DFT results

Calculations on AlOCl on In2Se3-oct with HSE06 with r2SCAN's spin-orbit shift yield a theoretical lower sheet's gap of 1.50 eV and a theoretical upper sheet's gap of 7.51 eV.
With HSE06 with r2SCAN's spin-orbit shift, we obtain for MoSeTe/MoxW1−xSe2 (x = 0.25) bilayer a theoretical lower sheet's gap of 1.74 eV and a theoretical upper sheet's gap of 1.59 eV.
Calculations on MoSeTe/PtTeS bilayer with HSE06 with r2SCAN's spin-orbit shift (remark: unreliable, as it has next to no gap) yield a theoretical lower sheet's gap of 1.23 eV and a theoretical upper sheet's gap of 1.59 eV.
Calculations on PtS2/ZrNCl bilayer with HSE06 with r2SCAN's spin-orbit shift yield a theoretical lower sheet's gap of 2.88 eV and a theoretical upper sheet's gap of 2.62 eV.
With HSE06 with r2SCAN's spin-orbit shift, we obtain for ZrSSe/MoxW1−xSe2 (x = 0.5) bilayer a theoretical lower sheet's gap of 1.76 eV and a theoretical upper sheet's gap of 1.38 eV.
With HSE06 with r2SCAN's spin-orbit shift, we obtain for arsenene/HgI2 bilayer a theoretical lower sheet's gap of 2.56 eV and a theoretical upper sheet's gap of 2.12 eV.
Calculations on SnO on WS2 with HSE06 with r2SCAN's spin-orbit shift yield a theoretical lower sheet's gap of 2.04 eV and a theoretical upper sheet's gap of 3.96 eV.
With HSE06 with r2SCAN's spin-orbit shift, we obtain for GaS/TiNBr bilayer a theoretical lower sheet's gap of 1.60 eV and a theoretical upper sheet's gap of 3.30 eV.